Computed values

With ωB97X-D3(BJ), we obtain for the product complex of the gas-phase ligand exchange MoOCl4 + Al(CH3)3 → MoO(CH3)Cl3 + Al(CH3)2Cl (singlet) a Mo-Cl bond length (bond that breaks during the reaction) of 2.68 angstrom, a Mayer bond order for the molybdenum–chlorine bond that undergoes cleavage in the reaction of 0.50, an Al-C bond length (bond that breaks during the reaction) of 3.69 angstrom, a Mayer bond order for the aluminum–carbon bond that undergoes cleavage in the reaction of 0.00, a d(Mo–C) for the bond formed by the reaction of 2.12 angstrom and a MBO(Mo–C) for the bond formed during the reaction of 1.10.
With ωB97X-D3(BJ), we obtain for the vapor-phase conversion of MoF5 and SiH2Cl2 into MoClF4 and SiH2ClF by exchange of ligands a r_Mo–Cl (new bond in product 1) of 2.21 angstrom, a Mo-Cl Mayer BO (bond formed, product 1) of 1.17, a Hirshfeld charge q(Mo) in the first product of 0.98 e, a Si–F internuclear separation for the new bond in the second-listed product of 1.59 angstrom, a Si–F Mayer bond order in the second product (new bond) of 1.11 and a Hirshfeld charge at the Si center of the second product of 0.44 e.
With ωB97X-D3(BJ), we obtain for gaseous MoCl2(NCMe)2 (name: bis(acetonitrile)dichloromolybdenum) a r(Mo-Cl) (center to ligand) of 2.391 angstrom, a r(Mo-N) (center to ligand) of 2.144 angstrom, a θ_Cl-Mo-Cl of 180 deg, a θ(Cl–Mo–N) of 90 deg and a θ_N-Mo-N of 180 deg.
Calculations on the entrance-channel complex of the gas-phase MoCl4 + Zn(C2H5)2 → Mo(C2H5)Cl3 + Zn(C2H5)Cl exchange reaction (spin multiplicity 3) with ωB97X-D3(BJ) yield a Mo-Cl bond length (bond that breaks during the reaction) of 2.27 angstrom, a Mayer bond order for the molybdenum–chlorine bond that undergoes cleavage in the reaction of 1.01, a Zn-C bond length (bond that breaks during the reaction) of 2.07 angstrom, a Mayer bond order for the zinc–carbon bond that undergoes cleavage in the reaction of 0.62, a d(Mo–C) for the bond formed by the reaction of 2.45 angstrom and a MBO(Mo–C) for the bond formed during the reaction of 0.44.
Calculations on the vapor-phase conversion of MoOCl4 and BH3 into MoH(O)Cl3 and BH2Cl by exchange of ligands with ωB97X-D3(BJ) yield a R_Mo–Cl (reacting bond in reactant 1) of 2.27 angstrom, a Mayer bond order (MBO) of the reactive Mo–Cl bond in the first reactant of 1.09, a Hirshfeld charge of Mo in the first reactant of 0.82 e, a reacting B-H bond distance in reactant 2 of 1.20 angstrom, a Mayer bond order in reactant 2 of the B–H bond involved in the reaction of 0.98 and a Hirshfeld charge of the boron atom in the second reactant of 0.18 e.
Calculations on the transition state of the gas-phase ligand exchange MoCl5 + SiH3N(CH3)2 → Mo(N(CH3)2)Cl4 + SiH3Cl (doublet path) with ωB97X-D3(BJ) yield a Mo···Cl separation in the bond undergoing cleavage of 2.51 angstrom, a Mayer bond order of the scissile molybdenum–chlorine bond of 0.62, a Si···N separation in the bond undergoing cleavage of 2.07 angstrom, a Mayer bond order of the scissile silicon–nitrogen bond of 0.53, a r(Mo–N) for the bond being formed of 2.12 angstrom and a Mo–N Mayer bond order (forming bond) of 0.65.
Calculations on the transition state for gas-phase ligand exchange between MoO2Cl2 and AlH3 to give MoH(O)2Cl and AlH2Cl (2-step reaction in the singlet state, step 2) with ωB97X-D3(BJ) yield a Mo-Cl bond length (bond that breaks during the reaction) of 2.66 angstrom, a Mayer bond order for the molybdenum–chlorine bond that undergoes cleavage in the reaction of 0.44, an Al-H bond length (bond that breaks during the reaction) of 2.15 angstrom, a Mayer bond order for the aluminum–hydrogen bond that undergoes cleavage in the reaction of 0.14, a d(Mo–H) for the bond formed by the reaction of 1.72 angstrom and a MBO(Mo–H) for the bond formed during the reaction of 0.78.
Calculations on the gas-phase reaction MoCl5 + Si(NH2)(OSiH3)3 → Mo(NH2)Cl4 + SiCl(OSiH3)3 (second reactant: a molecular model of an amino group on oxide; surface modeled: silicon oxynitride) with ωB97X-D3(BJ) yield a R_Mo–Cl (reacting bond in reactant 1) of 2.28 angstrom, a Mayer bond order (MBO) of the reactive Mo–Cl bond in the first reactant of 1.13, a Hirshfeld charge of Mo in the first reactant of 0.65 e, a reacting Si-N bond distance in reactant 2 of 1.70 angstrom, a Mayer bond order in reactant 2 of the Si–N bond involved in the reaction of 1.31 and a Hirshfeld atomic charge of Si at the reaction center in reactant 2 of 0.58 e.
Calculations on the pre-reaction complex of the gas-phase silylation MoCl4 + Si2H6 → Mo(SiH3)Cl3 + SiH3Cl (spin multiplicity 3) with ωB97X-D3(BJ) yield a Mo-Cl bond length (bond that breaks during the reaction) of 2.25 angstrom, a Mayer bond order for the molybdenum–chlorine bond that undergoes cleavage in the reaction of 1.07, a Si–Si distance (breaking bond) of 2.33 angstrom, a Mayer index for the Si–Si bond that undergoes scission of 0.92, a d(Mo–Si) for the bond formed by the reaction of 3.19 angstrom and a MBO(Mo–Si) for the bond formed during the reaction of 0.18.
Calculations on the vapor-phase conversion of MoO2Cl2 and Al(C2H5)3 into MoO2(C2H5)Cl and Al(C2H5)2Cl by exchange of ligands with ωB97X-D3(BJ) yield a R_Mo–Cl (reacting bond in reactant 1) of 2.24 angstrom, a Mayer bond order (MBO) of the reactive Mo–Cl bond in the first reactant of 1.00, a Hirshfeld charge of Mo in the first reactant of 0.89 e, a reacting Al-C bond distance in reactant 2 of 1.96 angstrom, a Mayer bond order in reactant 2 of the Al–C bond involved in the reaction of 1.03 and a Hirshfeld charge of the aluminum atom in the second reactant of 0.57 e.
With ωB97X-D3(BJ), we obtain for gaseous MoCl3(NCMe)2⁺ (triplet, cation of: bis(acetonitrile)trichloromolybdenum) a r(Mo-Cl) (center to ligand) of 2.217 angstrom, a r(Mo-N) (center to ligand) of 2.124 angstrom, a θ_Cl-Mo-Cl of 120 deg, a θ(Cl–Mo–N) of 90 deg and a θ_N-Mo-N of 180 deg.
Calculations on the product complex for the gas-phase ligand-exchange reaction MoOCl3 + Al(CH3)3 → MoO(CH3)Cl2 + Al(CH3)2Cl (2S+1 = 2) with ωB97X-D3(BJ) yield a Mo-Cl bond length (bond that breaks during the reaction) of 2.49 angstrom, a Mayer bond order for the molybdenum–chlorine bond that undergoes cleavage in the reaction of 0.59, an Al-C bond length (bond that breaks during the reaction) of 4.89 angstrom, a Mayer bond order for the aluminum–carbon bond that undergoes cleavage in the reaction of 0.00, a d(Mo–C) for the bond formed by the reaction of 2.11 angstrom and a MBO(Mo–C) for the bond formed during the reaction of 1.09.
Calculations on gaseous MoCl(OEt)⁻ (sextet, anion of: chloro(ethoxo)molybdenum) with ωB97X-D3(BJ) yield a R_Mo–Cl of 2.463 angstrom, a R_Mo–O of 2.059 angstrom and a θ(Cl–Mo–O) of 173 deg.
With ωB97X-D3(BJ), we obtain for the gas-phase ligand exchange MoCl4 + AlI3 → MoCl3I + AlClI2 a R_Mo–Cl (reacting bond in reactant 1) of 2.22 angstrom, a Mayer bond order (MBO) of the reactive Mo–Cl bond in the first reactant of 1.12, a Hirshfeld charge of Mo in the first reactant of 0.61 e, a reacting Al-I bond distance in reactant 2 of 2.43 angstrom, a Mayer bond order in reactant 2 of the Al–I bond involved in the reaction of 1.29 and a Hirshfeld charge of the aluminum atom in the second reactant of 0.35 e.
Calculations on the entrance-channel complex of the gas-phase MoO2Cl2 + AlH3 → MoH(O)2Cl + AlH2Cl exchange reaction (2S+1 = 1) with ωB97X-D3(BJ) yield a Mo-Cl bond length (bond that breaks during the reaction) of 2.29 angstrom, a Mayer bond order for the molybdenum–chlorine bond that undergoes cleavage in the reaction of 1.05, an Al-H bond length (bond that breaks during the reaction) of 1.82 angstrom, a Mayer bond order for the aluminum–hydrogen bond that undergoes cleavage in the reaction of 0.30, a d(Mo–H) for the bond formed by the reaction of 1.80 angstrom and a MBO(Mo–H) for the bond formed during the reaction of 0.62.
With ωB97X-D3(BJ), we obtain for the reactant complex of the gas-phase insertion MoOCl4 + SiCl2 → MoO(SiCl3)Cl3 (singlet) a Mo-Cl bond length (bond that breaks during the reaction) of 2.44 angstrom, a Mayer bond order for the molybdenum–chlorine bond that undergoes cleavage in the reaction of 0.73, a d(Mo–Si) for the bond formed by the reaction of 3.56 angstrom, a MBO(Mo–Si) for the bond formed during the reaction of 0.04, a d(Si–Cl) for the bond formed by the reaction of 2.44 angstrom and a MBO(Si–Cl) for the bond formed during the reaction of 0.50.